We ran PET-MAD-S 1.6 (machine-learned potential) on Al2AuLiSe4 (space group I-42m, No. 121) (remark: without LO-TO splitting) and found that its top zone-centre optical mode is 407 cm^-1. When Pd8Mo (space group I4/mmm, No. 139) (+1.5% biaxial strain in the (001) plane) is calculated with PBEsol, the cell volume per atom is 14.7 Å3/atom. We ran r2SCAN on Sn3In2Ni3 (space group R-3m, No. 166) and found that its heat of formation is 0.30 eV atom⁻¹. We ran r2SCAN on GaInMo2O8 (space group Imm2, No. 44) (+3% shear strain between [001] and [010]) and found that its ⟨dNN⟩ is 1.959 Å, its shortest Mo–neighbor distance in the first coordination shell is 1.865 Å and its maximum first-shell bond length around molybdenum is 2.049 Å. We ran MACE-MPA-0 (machine-learned potential) on PtCo2Fe5 (space group I-4m2, No. 119) and found that its lowest zone-centre optic mode frequency (negative when imaginary) is 111.1 cm^-1. When Cs2PoI6 (space group Fm-3m) (+4.5% biaxial strain in the (110) plane) is calculated with HSE06, the calculated minimum vertical band gap is 2.506 eV. When InSbSSe2 (space group P3m1, No. 156) (+1% uniaxial strain along [11-20], other dimensions held) is calculated with r²SCAN+D3(BJ), the electron effective mass is 0.18 m₀. We ran LDA (VWN) on Sn3Co2 (space group P-3m1, No. 164) and found that its electronic density of states near the Fermi level (within about 0.2 eV) is 0.552 states/eV per atom. When Rb2TeSeS4 (space group P1) (+1.2% uniaxial strain along [001]) is calculated with r²SCAN+D3(BJ)-ATM, the electron effective mass is 0.82 m₀. We ran r2SCAN on InZnY2 (space group Amm2, No. 38) and found that its heat of formation is -0.49 eV atom⁻¹. We ran optB86b-vdW on Ga6InSb4As3 (space group R3m, No. 160) (remark: doubtful: it includes the strain energy of another functional's geometry) and found that its heat of formation is -0.14 eV atom⁻¹. We ran rev-vdW-DF2 on PtTiZr2S8 (space group P2/m, No. 10) (+1.2% uniaxial strain along [010]) and found that its calculated minimum vertical band gap is 0.421 eV.